DFT results

At the r2SCAN level, interstitial Cr in 3C-SiC in F-43m (remark: a lower state may be missing) shows an unpaired-electron count n_unp at a net charge of +3 of 3, an unpaired-electron count n_unp at a net charge of +2 of 4, an unpaired-electron count n_unp at a net charge of +1 of 5, a local magnetic moment on the Cr atom in charge state +3, within its PAW sphere of 1.83 μB, a local magnetic moment on the Cr atom in charge state +2, within its PAW sphere of 2.28 μB and a local magnetic moment on the Cr atom in charge state +1, within its PAW sphere of 2.62 μB.

At the r2SCAN level, an interstitial Cl atom in zinc-blende BN (remark: the spin is unsure; a lower state may be missing) shows an unpaired-electron count n_unp at a net charge of +1 of 0.0, an unpaired-electron count n_unp at a net charge of 0 of 1, an unpaired-electron count n_unp at a net charge of -1 of 0.0 and a local magnetic moment on the Cl atom in charge state 0, within its PAW sphere of -0.02 μB.

According to r2SCAN, Ti on Zr's site in HfZrO4 in P21 (an ordered alloy) (remark: the spin is unsure) has an unpaired-electron count n_unp at a net charge of +2 of 0.0, an unpaired-electron count n_unp at a net charge of 0 of 0.0, an unpaired-electron count n_unp at a net charge of -1 of 1, an unpaired-electron count n_unp at a net charge of -2 of 2, a local magnetic moment on the Ti atom in charge state -1, within its PAW sphere of 0.88 μB and a local magnetic moment on the Ti atom in charge state -2, within its PAW sphere of 1.48 μB.

At the r2SCAN+rVV10 level, an interstitial As atom in GaSb (remark: a lower state may be missing) shows an unpaired-electron count n_unp at a net charge of +1 of 0.0, an unpaired-electron count n_unp at a net charge of 0 of 1 and an unpaired-electron count n_unp at a net charge of -1 of 0.0.